formula	space group	system	method	remark	result
epsilon-iron monosilicide	P213, #198	+3% [110] uniaxial strain	DFT-r2SCAN	-	E(ε) − E(0) 11.53 meV/atom; σ (uniaxial, tension positive) 11.37 GPa
GaSbSc2	Cmcm, #63	-3.6% [001] uniaxial strain, lateral dimensions fixed	CHGNet 0.3.0 (machine-learned potential)	-	E(ε) − E(0) 7.500 meV/atom; σ (uniaxial, tension positive) -3.088 GPa
Ag2O4SiZn	Pc, #7	(001) biaxial strain, ε = +1.6%	DFT-PBEsol	-	E(ε) − E(0) 1.990 meV/atom; avg. in-plane stress (+ = tension) 1.699 GPa
FeHOSe	Pm, #6	(010) biaxial strain, ε = -2%	PET-OMat-S (machine-learned potential)	doubtful: it relaxed to a cell whose proportions differ from the given one's by over 8%	E(ε) − E(0) 1.840 meV/atom; avg. in-plane stress (+ = tension) -0.994 GPa
Ba3O9Ti2Zr	Pmm2, #25	(010) biaxial strain, ε = +1%	DFT-r2SCAN	-	E(ε) − E(0) 1.860 meV/atom; avg. in-plane stress (+ = tension) 2.488 GPa
GaBN2	P-4m2	+1% uniaxial strain along [110]	PET-MAD-S 1.6+D3(BJ) (machine-learned potential)	-	E(ε) − E(0) 0.820 meV/atom; σ (uniaxial, tension positive) 3.230 GPa
As3HfNi4PTiZr	Pm, #6	(001) biaxial strain, ε = +1%	MACE-MPA-0 (machine-learned potential)	-	E(ε) − E(0) 2.071 meV/atom; avg. in-plane stress (+ = tension) 2.126 GPa
cesium sodium scandium chloride double perovskite	-	+2% equibiaxial strain in (001), other strain components zero	DFT-PBEsol	-	E(ε) − E(0) 3.524 meV/atom; avg. in-plane stress (+ = tension) 0.932 GPa